Relaxed structures from a DFT study of F on O's site in amorphous In-Ga-Zn oxide (In:Ga:Zn = 2:2:1)

They can include metastable forms and reference structures, such as a clean host or a free molecule. Learned potentials proposed many of the starting structures, and made any amorphous part.

A periodic cell (FGa28In28O97Zn14, charge +1), relaxed in r2SCAN:
168
Lattice="12.8194 0 0 0 12.8194 0 0 0 12.8194" pbc="T T T"
Zn 3.679 11.823 0.119
O 5.12 2.643 0.392
O 10.709 2.081 0.531
Ga 11.984 5.142 0.485
O 0.39 6.559 0.613
O 3.514 9.924 0.718
O 10.58 6.394 0.76
O 5.367 12.691 0.765
O 7.846 7.671 0.887
O 12.241 9.367 0.873
In 1.419 9.87 0.876
In 0.307 0.166 0.972
O 7.997 4.181 0.987
Zn 8.986 9.393 1.048
O 2.425 4.097 1.188
Ga 6.623 11.373 1.193
In 2.43 6.248 1.37
O 11.272 11.903 1.363
In 9.416 0.288 1.543
O 2.066 11.926 1.546
Ga 11.675 7.712 1.555
O 3.158 1.625 1.817
In 8.777 5.989 1.791
O 8.359 11.311 1.908
Ga 5.171 1.393 2.043
O 7.045 1.515 2.132
O 11.861 4.301 2.097
O 2.127 8.305 2.232
O 5.836 10.16 2.239
O 4.93 7.63 2.301
Ga 11.409 2.527 2.362
Zn 6.705 8.376 2.373
O 10.263 8.768 2.391
Ga 4.123 9.273 2.352
O 0.101 1.463 2.517
Ga 3.113 3.466 2.8
Zn 11.341 10.483 2.802
Ga 2.795 0.102 2.907
O 9.88 1.607 2.997
In 7.191 3.33 3.04
O 3.331 5.467 3.221
O 4.974 3.013 3.278
O 7.056 5.51 3.284
O 12.396 7.252 3.28
O 4.565 0.136 3.44
Zn 5.23 6.196 3.547
O 9.751 6.059 3.625
Ga 0.964 8.412 3.692
O 0.299 10.133 3.722
Zn 8.212 10.76 3.843
O 7.811 8.834 3.91
In 11.863 5.218 4.043
O 3.817 10.04 4.085
O 11.671 2.968 4.334
O 2.462 2.621 4.357
In 9.84 8.115 4.369
O 10.107 10.715 4.351
O 1.794 12.692 4.393
In 0.464 1.545 4.645
O 8.551 3.678 4.576
O 6.816 11.745 4.664
Ga 2.513 6.043 4.814
Ga 8.234 5.516 4.925
Ga 5.028 11.32 4.893
In 4.569 1.784 5.033
In 9.866 2.158 5.033
O 0.983 5.071 4.954
O 2.172 7.853 4.984
Ga 0.779 11.316 5.094
O 5.227 7.295 5.206
O 12.194 12.564 5.312
Ga 3.964 8.688 5.444
O 6.66 1.821 5.503
Ga 10.562 11.839 5.734
O 9.222 0.307 5.797
O 8.6 7.08 5.833
Ga 7.333 0.15 5.907
O 11.038 5.318 5.94
In 7.018 8.495 5.915
O 3.58 5.205 6.045
O 11.096 8.519 6.013
O 4.472 12.704 5.992
O 6.878 4.938 6.175
O 5.322 9.846 6.222
In 2.06 3.691 6.264
O 1.367 10.265 6.511
O 0.281 2.549 6.6
Zn 7.427 3.21 6.625
O 8.361 9.926 6.767
O 3.612 2.34 6.9
O 9.879 2.878 7.033
Zn 11.632 3.802 6.959
In 5.274 5.891 7.022
O 3.415 8.237 7.192
O 1.714 0.129 7.267
In 11.324 6.817 7.267
Ga 10.038 9.428 7.27
Ga 1.616 8.546 7.404
O 10.951 11.074 7.407
Ga 3.582 0.449 7.475
O 6.935 12.531 7.625
O 0.584 7.071 7.654
O 6.411 7.521 7.829
Zn 0.428 1.321 8.088
Ga 1.782 11.278 8.117
O 2.058 4.306 8.264
Zn 7.8 10.934 8.348
In 4.908 9 8.434
O 7.337 2.665 8.526
O 9.951 7.974 8.471
O 11.907 5.043 8.612
O 3.578 11.664 8.609
In 9.593 2.01 8.825
Ga 0.922 5.603 8.849
Zn 8.008 7.089 8.891
Ga 6.721 0.909 8.994
O 4.65 1.213 8.952
In 3.671 3.125 8.997
O 5.285 4.716 8.955
O 1.645 9.56 8.965
O 11.636 1.203 9.209
O 8.526 5.246 9.45
O 6.345 10.127 9.354
In 11.255 11.822 9.403
F 1.818 1.797 9.515
O 9.335 10.668 9.607
O 0.694 11.845 9.624
O 8.529 0.508 9.657
Ga 7.001 4.192 9.69
O 4.187 7.744 9.946
Ga 4.28 12.464 10.16
In 10.594 5.197 10.301
O 1.672 6.122 10.39
Ga 0.804 10.09 10.533
O 6.11 0 10.552
O 9.971 3.077 10.607
In 10.075 8.716 10.571
O 11.801 9.994 10.568
In 3.881 5.801 10.721
O 8.201 7.799 10.722
O 11.395 7.052 10.837
Zn 1.448 0.251 10.911
O 3.593 3.717 10.995
Ga 6.072 10.254 11.134
O 4.272 10.835 11.182
O 7.083 3.096 11.258
In 8.834 11.955 11.253
In 11.725 2.063 11.401
O 10.924 12.525 11.45
Zn 0.47 7.139 11.475
O 3.283 0.491 11.585
O 6.118 5.76 11.605
O 11.946 4.249 11.739
O 1.536 8.884 11.726
In 3.689 8.658 11.765
Ga 6.96 7.363 11.992
O 5.782 8.737 12.125
In 6.289 1.236 12.179
O 0.78 1.551 12.226
O 9.811 10.06 12.306
O 7.243 11.037 12.281
O 0.563 11.387 12.285
In 8.92 2.872 12.439
Ga 11.501 10.857 12.459
O 8.339 0.811 12.594
In 2.924 2.559 12.61
O 3.49 6.73 12.557
Zn 6.131 4.225 12.69

A periodic cell (FGa28In28O97Zn14, charge +1), relaxed in HSE06:
168
Lattice="12.8194 0 0 0 12.8194 0 0 0 12.8194" pbc="T T T"
Zn 3.677 11.843 0.123
O 5.125 2.65 0.363
O 10.709 2.084 0.518
Ga 11.976 5.148 0.493
O 0.391 6.549 0.616
O 3.508 9.933 0.731
O 10.588 6.403 0.787
O 5.375 12.7 0.764
O 7.85 7.666 0.89
O 12.25 9.362 0.896
In 1.42 9.867 0.874
In 0.308 0.164 0.959
O 8.024 4.189 0.962
Zn 9.015 9.376 1.059
O 2.446 4.11 1.176
Ga 6.637 11.387 1.18
In 2.413 6.256 1.38
O 11.285 11.896 1.362
In 9.456 0.278 1.525
O 2.061 11.94 1.541
Ga 11.689 7.711 1.579
O 3.148 1.642 1.791
In 8.782 5.984 1.779
O 8.366 11.329 1.9
Ga 5.154 1.411 2.034
O 7.02 1.551 2.103
O 11.862 4.297 2.101
O 2.117 8.315 2.233
O 5.853 10.16 2.205
O 4.933 7.645 2.323
Ga 11.408 2.523 2.356
Zn 6.709 8.38 2.372
O 10.277 8.763 2.421
Ga 4.142 9.29 2.356
O 0.087 1.448 2.509
Ga 3.111 3.472 2.792
Zn 11.351 10.482 2.829
Ga 2.782 0.127 2.899
O 9.883 1.599 2.979
In 7.175 3.337 3.023
O 3.314 5.474 3.216
O 4.962 3.024 3.276
O 7.049 5.495 3.264
O 12.421 7.237 3.286
O 4.545 0.185 3.429
Zn 5.22 6.195 3.546
O 9.739 6.043 3.615
Ga 0.973 8.416 3.7
O 0.301 10.127 3.76
Zn 8.209 10.762 3.835
O 7.81 8.834 3.919
In 11.878 5.211 4.042
O 3.857 10.023 4.105
O 2.448 2.62 4.338
O 11.662 2.961 4.328
In 9.815 8.085 4.37
O 10.1 10.746 4.355
O 1.774 12.697 4.375
In 0.454 1.546 4.635
O 8.528 3.652 4.563
O 6.804 11.727 4.684
Ga 2.511 6.037 4.817
Ga 8.218 5.494 4.9
In 4.556 1.757 5.013
In 9.861 2.157 5.016
O 0.988 5.064 4.959
O 2.191 7.845 4.976
Ga 5.039 11.274 4.973
Ga 0.782 11.326 5.116
O 5.232 7.278 5.221
O 12.197 12.57 5.333
O 6.63 1.794 5.501
Ga 3.968 8.661 5.456
Ga 10.56 11.852 5.738
O 9.215 0.316 5.779
O 8.576 7.052 5.81
Ga 7.333 0.143 5.907
O 11.068 5.338 5.932
In 7.019 8.468 5.918
O 3.583 5.202 6.042
O 11.063 8.506 6
O 4.445 12.686 5.992
O 6.872 4.915 6.151
O 5.333 9.807 6.25
In 2.071 3.681 6.251
O 1.36 10.275 6.538
O 0.294 2.555 6.581
Zn 7.386 3.184 6.605
O 8.343 9.883 6.79
O 3.617 2.337 6.875
Zn 11.636 3.808 6.946
O 9.924 2.835 7.027
In 5.287 5.854 7.01
O 3.411 8.248 7.207
O 1.707 0.132 7.265
In 11.35 6.828 7.26
Ga 10.03 9.421 7.265
Ga 1.624 8.57 7.444
O 10.92 11.075 7.411
Ga 3.573 0.466 7.477
O 6.949 12.531 7.627
O 0.591 7.094 7.671
O 6.413 7.476 7.832
Zn 0.413 1.325 8.071
Ga 1.78 11.298 8.136
O 2.078 4.316 8.243
Zn 7.781 10.912 8.353
O 7.366 2.646 8.505
O 9.974 7.967 8.467
In 4.932 8.922 8.455
O 11.921 5.054 8.607
O 3.553 11.725 8.64
In 9.609 1.988 8.819
Ga 0.937 5.603 8.84
O 4.657 1.247 8.942
O 5.323 4.681 8.925
Zn 8.027 7.069 8.899
Ga 6.728 0.907 8.993
In 3.69 3.15 8.982
O 1.655 9.586 8.99
O 11.629 1.179 9.216
O 6.309 10.121 9.354
In 11.252 11.805 9.411
F 1.804 1.816 9.496
O 8.541 5.23 9.46
O 9.33 10.664 9.616
O 0.679 11.852 9.632
O 8.529 0.513 9.665
Ga 7.027 4.159 9.659
O 4.169 7.731 9.976
Ga 4.274 12.505 10.173
In 10.609 5.194 10.288
O 1.662 6.113 10.39
O 6.096 0.04 10.558
O 9.984 3.066 10.593
In 10.075 8.71 10.571
O 11.801 9.985 10.564
Ga 0.802 10.108 10.553
O 8.206 7.792 10.724
In 3.854 5.813 10.774
O 11.378 7.043 10.846
Zn 1.442 0.287 10.886
O 3.576 3.739 10.976
Ga 6.056 10.284 11.131
O 7.104 3.099 11.249
O 4.268 10.868 11.198
In 8.84 11.957 11.247
In 11.723 2.078 11.402
Zn 0.467 7.141 11.477
O 10.911 12.497 11.453
O 3.268 0.523 11.584
O 6.08 5.793 11.64
O 1.541 8.893 11.73
O 11.915 4.255 11.751
In 3.692 8.676 11.783
Ga 6.954 7.379 11.991
O 5.783 8.758 12.107
In 6.316 1.24 12.199
O 0.749 1.545 12.219
O 9.82 10.035 12.309
O 7.243 11.067 12.259
O 0.555 11.37 12.291
In 8.933 2.869 12.424
Ga 11.497 10.846 12.463
O 8.356 0.816 12.601
In 2.953 2.579 12.602
O 3.461 6.762 12.579
Zn 6.165 4.232 12.677

A periodic cell (Ga28In28O98Zn14), relaxed in r2SCAN:
168
Lattice="12.8194 0 0 0 12.8194 0 0 0 12.8194" pbc="T T T"
Zn 3.732 11.831 0.158
Ga 11.671 5.409 0.275
O 5.176 2.579 0.365
O 10.797 2.168 0.487
O 0.371 6.639 0.634
O 3.556 9.963 0.747
O 10.598 6.942 0.802
O 5.41 12.712 0.755
O 7.851 7.457 0.86
Zn 9.369 8.753 0.905
In 1.462 9.953 0.904
In 0.201 0.219 0.969
O 12.291 9.51 0.967
O 7.811 4.018 1.144
O 2.516 4.123 1.194
Ga 6.665 11.375 1.17
In 2.385 6.279 1.425
O 11.214 11.994 1.399
In 8.97 5.741 1.578
O 1.994 11.974 1.554
In 9.175 0.471 1.673
Ga 11.9 7.847 1.706
O 3.198 1.633 1.831
O 8.311 11.469 1.943
Ga 5.225 1.372 2.035
O 11.575 4.546 1.951
O 5.896 10.081 2.119
O 4.909 7.609 2.218
O 7.082 1.427 2.305
Ga 11.343 2.725 2.258
Zn 6.74 8.286 2.291
O 2.1 8.387 2.266
O 0.082 1.687 2.381
Ga 4.164 9.271 2.394
O 10.379 8.881 2.558
Ga 3.173 3.529 2.819
Ga 2.817 0.108 2.869
Zn 11.337 10.618 2.887
O 9.808 1.869 2.962
In 7.153 3.336 3.101
O 4.985 2.986 3.268
O 3.295 5.491 3.284
O 4.569 0.101 3.447
O 6.908 5.493 3.38
O 12.52 7.29 3.373
O 9.667 5.987 3.551
Zn 5.157 6.301 3.615
Ga 0.993 8.565 3.805
Zn 8.218 10.735 3.769
O 7.767 8.825 3.872
O 0.316 10.273 3.871
In 11.826 5.3 4.022
O 3.817 10.088 4.049
O 11.633 3.11 4.232
O 1.75 0.047 4.317
In 9.744 7.987 4.341
O 2.508 2.686 4.373
O 10.078 10.897 4.36
In 0.472 1.737 4.45
O 6.795 11.649 4.724
O 8.379 3.698 4.79
O 0.946 4.99 4.931
Ga 2.433 6.03 4.879
Ga 4.976 11.336 4.908
In 4.524 1.758 5.016
In 9.857 2.282 5.04
Ga 7.981 5.546 4.958
O 2.172 7.822 4.972
O 5.061 7.441 5.222
Ga 1.004 11.442 5.224
O 6.587 1.76 5.478
O 12.267 12.679 5.518
Ga 3.593 8.879 5.644
O 9.242 0.395 5.782
O 8.458 7.084 5.816
In 6.873 8.548 5.849
Ga 10.59 11.906 5.765
Ga 7.369 0.136 5.851
O 11.084 8.442 5.916
O 11.12 5.421 5.968
O 4.391 12.707 6.025
O 3.41 5.238 6.226
O 2.009 10.229 6.236
In 2.023 3.664 6.343
O 6.632 5.025 6.262
O 5.146 9.9 6.288
O 0.258 2.511 6.465
Zn 7.157 3.256 6.558
O 8.326 9.866 6.733
O 3.645 2.317 6.92
Zn 11.656 3.859 6.942
In 5.09 6.157 7.049
O 9.996 2.856 7.053
Ga 10.022 9.342 7.137
O 1.609 12.595 7.136
In 11.604 6.889 7.294
Ga 3.336 0.404 7.402
Zn 0.022 0.814 7.361
O 3.534 7.962 7.381
O 10.934 10.974 7.358
O 7.035 12.511 7.596
O 0.821 6.727 7.784
O 6.392 7.659 7.864
Ga 1.934 10.888 8.009
Zn 7.906 10.894 8.322
O 7.084 2.678 8.429
O 10.033 7.955 8.421
In 4.908 9.263 8.399
O 1.815 3.888 8.463
O 3.696 11.293 8.563
O 11.773 4.951 8.675
Ga 2.235 7.651 8.713
O 11.648 0.804 8.81
In 9.875 1.887 8.8
Zn 8.03 7.088 8.757
Ga 6.969 0.904 8.933
In 3.684 3.099 9.019
O 5.161 4.766 9.048
Ga 0.757 5.267 9.01
O 1.483 9.313 8.953
O 3.364 1.029 9.141
O 8.436 5.22 9.329
O 6.448 10.192 9.368
In 11.326 11.647 9.393
Ga 6.947 4.171 9.626
O 9.353 10.667 9.646
O 0.893 11.683 9.591
O 8.597 0.593 9.737
O 3.929 7.844 9.894
O 1.794 6.314 10.146
Ga 4.093 12.396 10.118
O 5.793 0.407 10.256
In 10.402 5.256 10.339
O 10.269 3.005 10.502
In 10.117 8.691 10.525
O 11.841 9.927 10.598
Ga 0.835 10.038 10.553
O 8.279 7.692 10.669
In 4.016 5.756 10.81
O 11.458 7.046 10.793
Zn 1.39 0.058 11.007
O 3.495 3.693 11.015
Ga 6.126 10.25 11.12
O 7.129 3.132 11.208
O 4.336 10.831 11.192
In 8.948 11.972 11.318
O 10.975 12.399 11.43
Zn 0.508 7.1 11.499
In 11.989 2.564 11.613
O 12.424 4.571 11.603
O 6.073 5.741 11.647
O 3.215 0.396 11.694
O 1.576 8.884 11.772
Ga 7.045 7.288 11.948
In 3.735 8.668 11.854
O 5.857 8.682 12.012
In 6.33 1.209 12.08
O 0.858 1.556 12.163
O 7.165 11.304 12.158
In 8.998 2.994 12.344
O 9.806 9.956 12.343
O 0.555 11.426 12.29
O 9.804 4.926 12.409
O 3.408 6.729 12.544
Ga 11.47 10.863 12.533
O 8.37 0.931 12.572
In 2.97 2.504 12.656
Zn 6.21 4.187 12.748
